[binary-encounter-Bethe (BEB) theory on G0W0 levels//ωB97X-D3(BJ)] gaseous AlH(OiPr), name: hydrido(isopropoxo)aluminium (remark: not checked against measurements): kiz (Maxwellian, Te = 2 eV) = 5.4e-16 m³/s, kiz (Maxwellian, Te = 3 eV) = 3.6e-15 m³/s, kiz (Maxwellian, Te = 5 eV) = 2.1e-14 m³/s, kiz (Maxwellian, Te = 10 eV) = 1e-13 m³/s
[binary-encounter-Bethe (BEB) theory on G0W0 levels//ωB97X-D3(BJ)] gaseous SiH2Cl, name: chlorosilyl radical (remark: not checked against measurements): kiz (Maxwellian, Te = 2 eV) = 2.5e-16 m³/s, kiz (Maxwellian, Te = 3 eV) = 1.9e-15 m³/s, kiz (Maxwellian, Te = 5 eV) = 1.2e-14 m³/s, kiz (Maxwellian, Te = 10 eV) = 6e-14 m³/s
[binary-encounter-Bethe (BEB) theory on G0W0 levels//ωB97X-D3(BJ)] gaseous NiCl2, name: nickel dichloride (remark: not checked against measurements): kiz (Maxwellian, Te = 2 eV) = 1.5e-16 m³/s, kiz (Maxwellian, Te = 3 eV) = 1.5e-15 m³/s, kiz (Maxwellian, Te = 5 eV) = 1.1e-14 m³/s, kiz (Maxwellian, Te = 10 eV) = 6.3e-14 m³/s
[binary-encounter-Bethe (BEB) theory on G0W0 levels//ωB97X-D3(BJ)] gaseous HfCl2(NH2), name: amidodichlorohafnium (remark: not checked against measurements): kiz (Maxwellian, Te = 2 eV) = 6.9e-16 m³/s, kiz (Maxwellian, Te = 3 eV) = 4.4e-15 m³/s, kiz (Maxwellian, Te = 5 eV) = 2.4e-14 m³/s, kiz (Maxwellian, Te = 10 eV) = 1.1e-13 m³/s
[binary-encounter-Bethe (BEB) theory on G0W0 levels//ωB97X-D3(BJ)] gaseous SOCl, name: chlorooxosulfur (remark: not checked against measurements): kiz (Maxwellian, Te = 2 eV) = 1.3e-16 m³/s, kiz (Maxwellian, Te = 3 eV) = 1.2e-15 m³/s, kiz (Maxwellian, Te = 5 eV) = 9e-15 m³/s, kiz (Maxwellian, Te = 10 eV) = 5.1e-14 m³/s
[binary-encounter-Bethe (BEB) theory on G0W0 levels//ωB97X-D3(BJ)] gaseous Si(iPr)Cl2, name: dichloro(isopropyl)silicon (remark: not checked against measurements): kiz (Maxwellian, Te = 2 eV) = 4.4e-16 m³/s, kiz (Maxwellian, Te = 3 eV) = 3.7e-15 m³/s, kiz (Maxwellian, Te = 5 eV) = 2.5e-14 m³/s, kiz (Maxwellian, Te = 10 eV) = 1.3e-13 m³/s
[binary-encounter-Bethe (BEB) theory on Hartree-Fock orbitals with an ωB97M-V threshold] gaseous GeMe2Br2, name: dibromodimethylgermane (remark: not checked against measurements): kiz (Maxwellian, Te = 2 eV) = 4.1e-16 m³/s
[binary-encounter-Bethe (BEB) theory on Hartree-Fock orbitals with an ωB97M-V threshold] gaseous SeH(hmds), name: (bis(trimethylsilyl)amido)hydridoselenium (remark: not checked against measurements): kiz (Maxwellian, Te = 2 eV) = 7.5e-16 m³/s, kiz (Maxwellian, Te = 3 eV) = 5.9e-15 m³/s, kiz (Maxwellian, Te = 5 eV) = 3.9e-14 m³/s, kiz (Maxwellian, Te = 10 eV) = 2e-13 m³/s
[binary-encounter-Bethe (BEB) theory on Hartree-Fock orbitals with an ωB97M-V threshold] gaseous WCl2Br3, name: tribromodichlorotungsten (remark: not checked against measurements; its ionization threshold is unsure): kiz (Maxwellian, Te = 2 eV) = 4.8e-16 m³/s, kiz (Maxwellian, Te = 3 eV) = 4.2e-15 m³/s
[binary-encounter-Bethe (BEB) theory on G0W0 levels//ωB97X-D3(BJ)] gaseous RuMeCl3, name: trichloro(methyl)ruthenium (remark: not checked against measurements; a ground state's spin is unsure): kiz (Maxwellian, Te = 2 eV) = 4.6e-16 m³/s, kiz (Maxwellian, Te = 3 eV) = 4e-15 m³/s, kiz (Maxwellian, Te = 5 eV) = 2.6e-14 m³/s, kiz (Maxwellian, Te = 10 eV) = 1.4e-13 m³/s
[binary-encounter-Bethe (BEB) theory on G0W0 levels//ωB97X-D3(BJ)] gaseous MgCl(OMe), name: chloro(methoxo)magnesium (remark: not checked against measurements): kiz (Maxwellian, Te = 2 eV) = 2.8e-16 m³/s, kiz (Maxwellian, Te = 3 eV) = 2.4e-15 m³/s, kiz (Maxwellian, Te = 5 eV) = 1.6e-14 m³/s, kiz (Maxwellian, Te = 10 eV) = 8.1e-14 m³/s
[binary-encounter-Bethe (BEB) theory on G0W0 levels//ωB97X-D3(BJ)] gaseous Mn(allyl), name: (allyl)manganese (remark: not checked against measurements): kiz (Maxwellian, Te = 2 eV) = 1.2e-15 m³/s, kiz (Maxwellian, Te = 3 eV) = 5.8e-15 m³/s, kiz (Maxwellian, Te = 5 eV) = 2.6e-14 m³/s, kiz (Maxwellian, Te = 10 eV) = 1e-13 m³/s
[binary-encounter-Bethe (BEB) theory on G0W0 levels//ωB97X-D3(BJ)] gaseous BrF3, name: bromine trifluoride (remark: not checked against measurements): kiz (Maxwellian, Te = 2 eV) = 3.4e-17 m³/s, kiz (Maxwellian, Te = 3 eV) = 4.6e-16 m³/s, kiz (Maxwellian, Te = 5 eV) = 4.5e-15 m³/s, kiz (Maxwellian, Te = 10 eV) = 3.3e-14 m³/s
[binary-encounter-Bethe (BEB) theory on G0W0 levels//ωB97X-D3(BJ)] gaseous InMe(OAc), name: (acetato)(methyl)indium (remark: not checked against measurements): kiz (Maxwellian, Te = 2 eV) = 5.1e-16 m³/s, kiz (Maxwellian, Te = 3 eV) = 3.4e-15 m³/s, kiz (Maxwellian, Te = 5 eV) = 2e-14 m³/s, kiz (Maxwellian, Te = 10 eV) = 1e-13 m³/s
[binary-encounter-Bethe (BEB) theory on G0W0 levels//ωB97X-D3(BJ)] gaseous SO2Cl, name: chlorodioxosulfur (remark: not checked against measurements): kiz (Maxwellian, Te = 2 eV) = 8e-17 m³/s, kiz (Maxwellian, Te = 3 eV) = 9.3e-16 m³/s, kiz (Maxwellian, Te = 5 eV) = 7.8e-15 m³/s, kiz (Maxwellian, Te = 10 eV) = 4.9e-14 m³/s
[binary-encounter-Bethe (BEB) theory on G0W0 levels//ωB97X-D3(BJ)] gaseous IrCp(CO)(OH2), name: aqua(carbonyl)(cyclopentadienyl)iridium (remark: not checked against measurements): kiz (Maxwellian, Te = 2 eV) = 2.5e-15 m³/s, kiz (Maxwellian, Te = 3 eV) = 1.2e-14 m³/s, kiz (Maxwellian, Te = 5 eV) = 5.3e-14 m³/s, kiz (Maxwellian, Te = 10 eV) = 2.2e-13 m³/s